Calculated properties

At the mBEEF level, rhombohedral Na2InBiI6 in R3 (+1% biaxial strain in the (0001) plane, other dimensions held) shows a calculated smallest direct gap of 1.990 eV.
At the DFT-HSE06 level, a freestanding sheet of HfSn2Se6 shows an ionization energy of 6.45 eV.
At the DFT-r2SCAN level, orthorhombic HfZr6In in Amm2 (+1.6% uniaxial strain along [001]) shows a volume of 23.0 Å³/atom.
According to DFT-r2SCAN, tetragonal HfMo8 in I4/mmm has a bulk modulus of 244 GPa.
According to DFT-PBEsol, monoclinic magnesium arsenide in C2/m has a calculated smallest direct gap of 0.966 eV. In the lab, Mg3As2 (cubic, Ia-3) shows a band gap of 2.6 eV.
According to DFT-r2SCAN, RbK4CuSb2 in R-3m has an energy of formation of -0.49 eV/atom.
According to DFT-r2SCAN, rhombohedral Mg2SnHg2Se5 in R3m has a calculated band gap of 0.00 eV.
At the DFT-r2SCAN level, orthorhombic HfTe3Se in Ama2 shows a lattice constant a of 7.249 Å, a lattice constant b of 9.398 Å, a lattice constant c of 8.968 Å, a density of 6.961 g/cm³ and a mean distance to the nearest neighbour of 2.803 Å.